DFT results

Within PBE0-D3(BJ)//ωB97X-D3(BJ), the gas-phase protolysis GeCl4 + (CH3)3CNH2 → GeCl3NHC(CH3)3 + HCl (remark: the same calculation in ωB97M-V missed its lab check on activation energies) is found to have an enthalpy barrier at 298 K with respect to the free reactants on the singlet potential energy surface of 34.1 kJ mol⁻¹. A C atom (bonded to 3 H and C; C-C 1.53 Å; one of 3 alike) of intact adsorbed Hf(NEtMe)4 on (101) facet of SiO₂ in the α-cristobalite phase capped with 4.9 F per nm² (adsorbate coverage of 0.61 per nm²) was studied in HSE06 ΔSCF on r2SCAN+rVV10 geometries (remark: its lab check passed, but had no case like this), where its C 1s BE (vs. E_vac of the adsorbate-free surface, one-point calibration to experiment) equals 290.64 eV.